Simulation summary

crystal & symmetry & case & theory & result \\
\hline
cesium potassium promethium chloride (Cs2KPmCl6) & P2_1/c & - & r2SCAN+rVV10 & electric field gradient V_zz at Cs 2.65 ×10²¹ V/m²; (V_xx − V_yy)/V_zz at the Cs site 0.80; magnitude of the Cs quadrupole coupling constant 0.220 MHz; highest-frequency Cs NQR line 0.044 MHz; electric field gradient V_zz at K -0.25 ×10²¹ V/m²; (V_xx − V_yy)/V_zz at the K site 0.82 \\
CeNdO2Cl2 & P4mm & - & r2SCAN+U shifted to the HSE06 gap & ordinary refractive index at 589 nm 1.96; refractive index at 589 nm for light polarized along c 1.93 \\
C6H6I2N2O & P-1 & - & HSE06 & computed minimum direct energy gap 3.05 eV; computed fundamental gap including spin–orbit effects 2.71 eV; computed E_g^dir (with SOC) 2.81 eV \\
GeTa(PO4)3 & R3c & - & r2SCAN & electron occupation of the 3p subshell per phosphorus atom 1.0; occupied P 3p band centre relative to the VBM -5.42 eV; electron occupation of the 2p subshell per oxygen atom 5.0; occupied O 2p band centre relative to the VBM -3.04 eV \\
barium nickel fluoride (Ba2NiF6) & I4/mmm & - & r2SCAN+U & electric field gradient V_zz at Ba 0.82 ×10²¹ V/m²; (V_xx − V_yy)/V_zz at the Ba site 0.00; magnitude of the Ba quadrupole coupling constant 4.67 MHz; highest-frequency Ba NQR line 2.33 MHz; electric field gradient V_zz at Ni -5.97 ×10²¹ V/m²; (V_xx − V_yy)/V_zz at the Ni site 0.00 \\
titanium tin antimonide (Ti4SnSb2) & I-42d & 119Sn nuclear gamma resonance (NGR) spectrum & r2SCAN & isomer shift at Sn nuclei (CaSnO3 or SnO2 standard) 1.79 mm/s; Sn Mössbauer ΔE_Q -0.02 mm/s; electric field gradient V_zz at Sn 0.29 ×10²¹ V/m²; (V_xx − V_yy)/V_zz at the Sn site 0.00 \\
intermetallic MgNi14Ir & Amm2 & - & r2SCAN & Ni–Ni nearest-neighbor distance 2.45 Å; nearest-neighbour bond length d(Mg–Ni) 2.50 Å; nearest-neighbour bond length d(Ni–Ir) 2.50 Å \\
Ba2CmIrO6 & Fm-3m & - & HSE06 & computed minimum direct energy gap 1.15 eV \\
intermetallic Mg3Ag4Ga4 & C2/m & - & r2SCAN & ε″ (interband, 0.5 eV) 128; ε″ (interband, 0.75 eV) 67; ε″ (interband, 1 eV) 39; ε″ (interband, 1.25 eV) 26; ε″ (interband, 1.5 eV) 21; ε″ (interband, 2 eV) 27 \\
intermetallic Ni4PtZn3 & Pmma & - & r2SCAN & mean atomic volume 12 Å³/atom \\
intermetallic Sr2ScAg3Sn4 & P-4m2 & - & r2SCAN & DOS at E_F 0.34 per eV per atom \\
ScHf3Sn2C2 & P3m1 & - & r2SCAN & reflectance at 450 nm 50 %; reflectance at 550 nm 49 %; reflectance at 633 nm 48 %; reflectance at 650 nm 48 % \\